DFT results

The reaction Si-N + CH3OH → Si-OCH3 + H-N of one molecule with one Si-N bond in Si₄₄N₆₂H₂₆ model of a-SiN:H with 20% hydrogen content (for one typical Si–N bond of length 1.74 Å, Si bound to 1 H and 3 N, departing N bound to 3 Si, Si–N–Si angles of 111° and 126° to this bond) was studied in r2SCAN on r2SCAN+rVV10 geometries (remark: not checked against measurements; the glass is a bond-switching model), where its initial-state energy (molecule next to the bond) referenced to the free gas and the bare glass equals 1.80 eV.

The reaction P-O + NH3 → P-NH2 + H-O of one molecule with one P-O bond in phosphorus-doped oxide (PSG) with 1 P per 8 Si (Si₃₂P₄O₇₄ cell) (for one 1.55 Å bond taken as typical, with O (linking 1 P and 1 Si at 147°) displaced from the attacked P (4-fold coordinated by O)) was studied in r2SCAN+rVV10 (remark: not checked against measurements; the glass is a bond-switching model), where its initial-state energy (molecule next to the bond) referenced to the free gas and the bare glass equals -0.40 eV.

Within r2SCAN+rVV10, the reaction Si-O + HF → Si-F + H-O of one molecule with one Si-O bond in H-free a-SiO_xC_y with 9 at.% C (cell composition Si₄₂C₁₀O₆₄) (for a single site chosen for its low-energy product, bond length 1.68 Å, the Si under attack bound to 3 O and 1 C and the departing O to 2 Si at 125° to that bond) (remark: not checked against measurements; the glass is a bond-switching model) is found to have an initial-state energy (molecule next to the bond) referenced to the free gas and the bare glass of -0.44 eV.

Within PBE0-D3(BJ) on r2SCAN+rVV10 geometries, the reaction Si-O + NH3 → Si-NH2 + H-O of one molecule with one Si-O bond in Si₂N₂O in non-crystalline form (at a typical Si–O–Si linkage of 163°, breaking bond 1.61 Å, target Si bonded to 1 O and 3 N, leaving O to 2 Si) (remark: not checked against measurements; a learned potential made the glass; other bonds change too) is found to have an initial-state energy (molecule next to the bond) referenced to the free gas and the bare glass of -0.75 eV.

The reaction Si-O + H2 → Si-H + H-O of one molecule with one Si-O bond in borophosphosilicate glass with three B and two P to 14 Si (modelled as Si28B6P4O75) (at one 1.61 Å bond picked as typical, with the attacked Si bonded to 4 O, and the leaving O to 2 Si at an angle of 137° to the bond) was studied in rev-vdW-DF2 on r2SCAN+rVV10 geometries (remark: not checked against measurements; the glass is a bond-switching model), where its initial-state energy (molecule next to the bond) referenced to the free gas and the bare glass equals 0.04 eV.

The reaction Si-O + HCl → Si-Cl + H-O of one molecule with one Si-O bond in Si₂₇C₁₈O₄₅H₅₄ model of organosilicate glass (SiCOH) with a methyl-to-silicon ratio of 2:3 (for a single site chosen for its low-energy product, bond length 1.64 Å, the Si under attack bound to 3 O and 1 C and the departing O to 2 Si at 140° to that bond) was studied in PBE0-D3(BJ) on r2SCAN+rVV10 geometries (remark: not checked against measurements; the glass is a bond-switching model), where its initial-state energy (molecule next to the bond) referenced to the free gas and the bare glass equals -0.19 eV.

Within r2SCAN+rVV10, the reaction Si-CH3 + H2O → Si-OH + CH4 of one molecule with one Si-CH3 bond in organosilicate glass (SiCOH) with one methyl group to each Si (modelled as Si22C22O33H66) (at one 1.84 Å bond picked for a low transition state, with the attacked Si bonded to 3 O and 1 C, and the leaving C to 3 H and 1 Si at angles of 111°, 111° and 112° to the bond) (remark: not checked against measurements; the glass is a bond-switching model) is found to have an initial-state energy (molecule next to the bond) referenced to the free gas and the bare glass of -0.45 eV.

Within rev-vdW-DF2 on r2SCAN+rVV10 geometries, the reaction Si-N + H2O → Si-OH + H-N of one molecule with one Si-N bond in amorphous SiOCN with 11% H (modelled as Si40O40N18C10H14) (at one 1.68 Å bond picked for a low transition state, with the attacked Si bonded to 3 O and 1 N, and the leaving N to 1 H and 2 Si at angles of 118° and 125° to the bond) (remark: not checked against measurements; the glass is a bond-switching model) is found to have an initial-state energy (molecule next to the bond) referenced to the free gas and the bare glass of -0.58 eV.

Within r2SCAN on r2SCAN+rVV10 geometries, the reaction Si-N + CH3OH → Si-OCH3 + H-N of one molecule with one Si-N bond in hydrogenated amorphous SiCN with 39 atomic percent hydrogen (simulated as Si₃₆N₂₂C₂₈H₅₄) (a single 1.77 Å bond taken as typical, Si under attack has 1 Si–N and 3 Si–C bonds, leaving N bridges 3 Si with angles of 113° and 119° to the attacked bond) (remark: not checked against measurements; the glass is a bond-switching model) is found to have an initial-state energy (molecule next to the bond) referenced to the free gas and the bare glass of -0.07 eV.

The reaction Si-O + H2 → Si-H + H-O of one molecule with one Si-O bond in amorphous fluorinated silicon oxide (SiOF) with 7 at.% fluorine (simulation cell Si₃₆F₈O₆₈) (single typical site: bond length 1.62 Å, Si under attack with 4 O neighbors, departing O with 2 Si neighbors and a bond angle of 128°) was studied in PBE0-D3(BJ) on r2SCAN+rVV10 geometries (remark: not checked against measurements; the glass is a bond-switching model), where its initial-state energy (molecule next to the bond) referenced to the free gas and the bare glass equals -0.15 eV.

Within r2SCAN on r2SCAN+rVV10 geometries, the reaction Si-O + H2S → Si-SH + H-O of one molecule with one Si-O bond in SiO₂ in non-crystalline form (single typical site: bond length 1.62 Å, Si under attack with 4 O neighbors, departing O with 2 Si neighbors and a bond angle of 128°) (remark: not checked against measurements; a learned potential made the glass) is found to have an initial-state energy (molecule next to the bond) referenced to the free gas and the bare glass of 0.83 eV.

Within r2SCAN on r2SCAN+rVV10 geometries, the reaction Si-H + NH3 → Si-NH2 + H2 of one molecule with one Si-H bond in amorphous SiC:H with a hydrogen content of 42 at.% (simulation cell Si₄₀C₄₄H₆₀) (at one 1.48 Å bond picked as typical, with the attacked Si bonded to 1 H, 1 C and 2 Si, and the leaving H to 1 Si) (remark: not checked against measurements; the glass is a bond-switching model) is found to have an initial-state energy (molecule next to the bond) referenced to the free gas and the bare glass of 0.07 eV.